rhombohedral Zr3Fe8Ir (R3m, rhombohedral) was studied in r2SCAN+SOC, where its Ir orbital magnetic moment (spin quantization axis along c) equals 0.192 μ_B and its orbital moment μ_L of Ir for spins parallel to the a axis equals 0.173 μ_B.
tetragonal GdScV2O8 (I-4m2, tetragonal) was studied in r2SCAN+SOC, where its Gd orbital magnetic moment (spin quantization axis along c) equals 0.015 μ_B and its orbital moment μ_L of Gd for spins parallel to the a axis equals 0.013 μ_B.
rhombohedral Fe4Rh (R-3m, rhombohedral) was studied in r2SCAN+SOC, where its Rh orbital magnetic moment (spin quantization axis along c) equals 0.060 μ_B and its orbital moment μ_L of Rh for spins parallel to the a axis equals 0.060 μ_B.
Within r2SCAN+SOC, orthorhombic V6MoFe (Cmmm, orthorhombic) is found to have a Mo orbital moment for magnetization along the b axis of 0.001 μ_B, a Fe orbital moment for magnetization along the b axis of 0.037 μ_B, a Mo orbital magnetic moment (spin quantization axis along c) of 0.002 μ_B and a Fe orbital magnetic moment (spin quantization axis along c) of 0.041 μ_B.